Within DD-r2SCANH, LiNO₃ in R3̄c is found to have a bandgap difference (lowest direct − fundamental, DD-r2SCANH) of 0.42 eV.
Within DFT-r2SCAN, Sc₄SiS₂ in Cmcm is found to have a computed band gap of 0.0 eV.
Within DFT-r2SCAN, CaGa₂O(BO₃)₂ in R3̄c is found to have a formation energy of -2.5 eV atom⁻¹.
Within r2SCAN+U, ordered K₀.₅Li₀.₅CuSi₂O₅F in C2/m is found to have a V/N of 12 A^3/atom.
Within DFT-r2SCAN, ordered Na₁.₅Li₀.₅Mo₃Se₄(010) surface in P1̄ is found to have a surface formation energy of 0.4 J/m2.
Within r2SCAN+rVV10, Na₂BiTaO₆ in P2₁/c is found to have a formation energy of -2.1 eV atom⁻¹.
Within r2SCAN+rVV10, RbLi₂Sc₃O₆ in R3m is found to have a theoretical density of 3.98 g/cc, a decomposition energy ΔE_d (compound minus competing phases) of 50 meV per atom and an atomization energy per atom of 5.97 eV atom⁻¹.
Within DFT-HSE06, ordered In₀.₈Al₀.₂As in C2 is found to have a V/N of 27 A^3/atom.
Within DFT-r2SCAN, Zr₂W₃Re(202̄3) surface in P6₃/mmc is found to have a surface formation energy of 3.2 J/m2.
Within r2SCAN+rVV10, SrBiSe₂ in R3̄m is found to have a formation energy of -1.1 eV atom⁻¹.
Bi₂CoIrSe₂ in P2₁ was studied in DFT-HSE06, where its computed smallest valence-to-conduction band separation at the same k-point equals 1.11 eV.
Hf₃Ti₃N₅ in Cm was studied in DFT-r2SCAN, where its shear elastic modulus equals 142 GPa and its Young modulus equals 355 GPa.
Within DFT-r2SCAN, TlLuZr₂O₆ in R3̄ is found to have a K_0 of 59 GPa.
CuZn2AlTe4 in I-42m was studied in DD-r2SCANH with spin-orbit coupling, where its computed band gap equals 2.1 eV.
Within DFT-r2SCAN, La2CeYTi2O10 in Pmn21 is found to have a formation energy of -3.7 eV atom⁻¹.
Within DFT-r2SCAN, Ca₃Nb₄O₁₄ in R3̄m (remark: the magnetic order is undecided) is found to have a maximum local moment m_max of 0.83 μB, a spontaneous magnetization of 0.08 T and a magnetic energy difference ΔE = E_other − E_FM (lowest-energy other order) of 0.0 meV per magnetic atom.